{"compound": "t-Hf0.5Zr0.5O2:Gd (P42/nmc) with 6.25% Gd on the cation sublattice and 1.56% charge-compensating V_O on the O sublattice", "system": "+2% biaxial strain relative to the polar phase's (111) plane, lowest-energy orientation for this phase, one Hf15Zr15Gd2O63 SQS cell", "method": "r²SCAN+rVV10", "remark": "the tetragonal cell is distorted, and is tetragonal only on average", "effective coordination of Gd atoms": 7.6, "average bond length of Gd [Å]": 2.357, "effective coordination of Hf atoms": 6.2, "average bond length of Hf [Å]": 2.115, "effective coordination of Zr atoms": 6.6, "average bond length of Zr [Å]": 2.158}
{"compound": "t-ZrO2:Gd (P42/nmc) with 6.25% Gd on the cation sublattice and 1.56% charge-compensating V_O on the O sublattice", "system": "-2% biaxial strain relative to the polar phase's (111) plane, lowest-energy orientation for this phase, one Zr30Gd2O63 SQS cell", "method": "r²SCAN+rVV10", "effective coordination of Gd atoms": 7.8, "average bond length of Gd [Å]": 2.337, "effective coordination of Zr atoms": 6.7, "average bond length of Zr [Å]": 2.150, "effective coordination of O atoms": 3.4, "average bond length of O [Å]": 2.159}